[PBEsol on HSE06 geometries] diamond cubic Si, Sn–vacancy pair (Sn_Si–Va_Si), +1 charge state, S = 1/2, approximate C2h symmetry (remark: sensitive to the k-mesh): sum of Si atomic spin populations = 0.99 electrons, sum of Sn atomic spin populations = 0.01 electrons
[optB86b-vdW on r2SCAN geometries] Mo2C (Pbcn, #60), Co diffusing by the vacancy mechanism, replacing molybdenum, paired with a molybdenum vacancy, with a < c < b: magnetic moment of Co in the lowest-energy state = 0.0 μ_B
[r2SCAN on r2SCAN+rVV10 geometries] a free-standing (10-10) film of 8 cation layers cut from α (corundum, R-3c) Al2O3, indexed on a 4.8 × 4.8 × 13.0 Å cell, 2×1 cell, bare, doped with 1 Y for Al per 123 Å² cell, dopants in the middle layers (remark: not checked against measurements): solution energy (taking up bixbyite Y2O3 and giving off corundum) = 1.680 eV per Y, magnitude of the doping-induced change in the vacuum-level step = 0.03 eV
[rev-vdW-DF2//r2SCAN+rVV10] Cu(111) with an adatom, reaction CuCl(py)* → CuCl(py)(g) (py = pyridine) at the added Cu atom (originally bonded to 3 Cu), 1.37 nm² cell (remark: not checked against measurements): desorption energy (E_des) of the etch product = 1.62 eV
[a mean-field microkinetic model on rev-vdW-DF2 (worse than guessing on published processes)] thermal ALD cycle Ru(CO)5/purge/O2/purge/H2/purge for Ru growth on Ru(0001), doses: 10 Pa for 2 s then 100 Pa for 10 s then 100 Pa for 10 s, with 5 s purges (remark: this model missed its lab check; the model has no sink for the precursor's carbon, so any that stays limits growth; unlimited, CVD-like growth from an endless supply of gas): net number of Ru atoms deposited per unit area per cycle at 100 °C = 5.2 atoms/nm², net number of Ru atoms deposited per unit area per cycle at 200 °C = 2000 atoms/nm²
[r2SCAN+rVV10] amorphous Al2O3 surface with an OH density of 7.2 nm⁻², reaction O-H* + HfCl4 → O-HfCl3* + HCl at a full inhibitor layer of (dimethylamino)trimethylsilane (bound by SiMe3(NMe2) + H* → SiC3H9* + C2H7N; 2.7 per nm²), simulation cell cross-section 1.11 nm² (remark: one patch of a glass that a learned potential made; the slab has a lower form): reacting H-Cl distance at the transition state = 1.36 Å, reacting Hf-O distance at the transition state = 2.16 Å, reacting O-H distance at the transition state = 1.63 Å, reacting Hf-Cl distance at the transition state = 2.97 Å
[HSE06 on r2SCAN geometries] amorphous-phase InGaZnO4, O atom (bonded to 2 In, 1 Ga and 1 Zn; 2.89 Å from the defect) at an O vacancy holding one H (charge -1; as H on metal; the missing O was bonded to 2 Ga and 1 Zn; nearest metals Ga at 1.6 Å, Zn at 1.6 Å, Ga at 1.9 Å, Zn at 3.6 Å and Ga at 3.8 Å) (remark: such values missed their lab check; a learned potential made the glass; metals trap two of the electrons, and in HSE06 such forms are almost never as stable as charge +1; includes a lasting rearrangement of the glass): ¹⁷O quadrupolar coupling constant C_Q = 3.24 MHz
[DD-r2SCAN] monoclinic HfO2 (P21/c), interstitial C, net spin 1 μB at charge +1 and 0 μB at charge 0 (remark: such values missed their lab check): Franck–Condon relaxation energy in charge state +1 after a vertical transition from charge state 0 = 1.57 eV, HR factor, q = +1, starting at the q = 0 geometry = 39, ħω_eff, charge state q = +1, along the +1/0 configuration coordinate = 36 meV, Franck–Condon relaxation energy in charge state 0 after a vertical transition from charge state +1 = 1.60 eV, HR factor, q = 0, starting at the q = +1 geometry = 33, ħω_eff, charge state q = 0, along the +1/0 configuration coordinate = 45 meV